DFT results

At the rev-vdW-DF2 on r2SCAN+rVV10 geometries level, the reaction S-S + H2 → S-H + H-S of one molecule with one S-S bond in GeS₂ glass (at one 2.05 Å bond picked for a low transition state and as typical, with the attacked S bonded to 1 S and 1 Ge, and the leaving S to 1 S and 1 Ge at an angle of 100° to the bond) (remark: not checked against measurements; a learned potential made the glass; includes a lasting rearrangement of the glass) shows an encounter complex energy relative to the infinitely separated molecule and glass of 0.12 eV.
According to PBE0-D3(BJ) on r2SCAN+rVV10 geometries, the reaction C=C + HCl → C(Cl)-CH of one molecule with one C=C bond in amorphous C₉₆H₅₄ (a-C:H, [H] = 36 at.%) (at a representative double bond, C=C length 1.36 Å, attacked atom bonded to 3 C, far-end C bonded to 3 C making 117° and 117° with the bond) (remark: not checked against measurements; the glass is a bond-switching model; the molecule is no longer intact at the start) has an encounter complex energy relative to the infinitely separated molecule and glass of 1.08 eV.
At the r2SCAN+rVV10 level, the reaction Si-O + H2 → Si-H + H-O of one molecule with one Si-O bond in amorphous Hf2Si2O5N2 (at one 1.64 Å bond picked for a low transition state, with the attacked Si bonded to 3 O and 1 N, and the leaving O to 1 Si and 2 Hf at angles of 90° and 138° to the bond) (remark: not checked against measurements; a learned potential made the glass; the search is unsure in glasses with a metal) shows an encounter complex energy relative to the infinitely separated molecule and glass of 0.00 eV.
According to rev-vdW-DF2 on r2SCAN+rVV10 geometries, the reaction Zn-O + H2 → Zn-H + H-O of one molecule with one Zn-O bond in ZnSnO₃ glass (one reaction site chosen for a low transition state: 2 Å bond, attacked Zn 4-fold coordinated by O, leaving O linked to 1 Zn and 2 Sn, making angles of 102° and 117° with the bond) (remark: not checked against measurements; a learned potential made the glass; other bonds change too; the search is unsure in glasses with a metal) has an encounter complex energy relative to the infinitely separated molecule and glass of 0.74 eV.
At the PBE0-D3(BJ) on r2SCAN+rVV10 geometries level, the reaction In-O + NH3 → In-NH2 + H-O of one molecule with one In-O bond in InGaZnO₄ glass (reaction at one typical 2.19 Å bond, where the attacked In has 6 O ligands and the departing O binds 4 In at 108°, 112° and 139° to that bond) (remark: not checked against measurements; a learned potential made the glass; the search is unsure in glasses with a metal) shows an encounter complex energy relative to the infinitely separated molecule and glass of 1.14 eV.
According to r2SCAN+rVV10, the reaction Si-O + H2 → Si-H + H-O of one molecule with one Si-O bond in Al₂SiO₅ glass (one site chosen for a low-lying TS, bond length 1.57 Å, attacked Si neighbors: 4 O, leaving O neighbors: 1 Si + 1 Al, Si–O–Al angle: 147°) (remark: not checked against measurements; a learned potential made the glass; the search is unsure in glasses with a metal) has an encounter complex energy relative to the infinitely separated molecule and glass of 0.08 eV.
According to PBE0-D3(BJ) on r2SCAN+rVV10 geometries, the reaction Si-C + H2S → Si-SH + H-C of one molecule with one Si-C bond in bridged organosilica glass (SiCOH) with 25% CH₂ and 75% O bridges (simulated as Si₃₂C₁₆O₄₈H₃₂) (representative scissile bond of 1.85 Å, attacked Si center bearing 2 O and 2 C, departing C bearing 2 H and 2 Si, angled 110°, 110° and 111° from that bond) (remark: not checked against measurements; the glass is a bond-switching model) has an encounter complex energy relative to the infinitely separated molecule and glass of -0.62 eV.
At the PBE0-D3(BJ) on r2SCAN+rVV10 geometries level, the reaction Nb-O + CH3OH → Nb-OCH3 + H-O of one molecule with one Nb-O bond in Nb₂O₅ glass (attack at the Nb of one NbO6 unit, 2.15 Å bond taken as typical, leaving O shared by 3 Nb at 118° and 131° to this bond) (remark: not checked against measurements; a learned potential made the glass; other bonds change too; the search is unsure in glasses with a metal) shows an encounter complex energy relative to the infinitely separated molecule and glass of 0.40 eV.